Calculated properties

Calculations on a Cr_Zr center in monoclinic ZrO2 (charge +1, spin 1/2, about C1 symmetry, nucleus: Cr with 6 O at 1.62 to 2.28 Å, part of the defect and with the most spin) with DD-PBE0 on HSE06 geometries (remark: not checked against measurements) yield a quadrupole coupling eQVzz/h of ⁵³Cr of -33.8 MHz.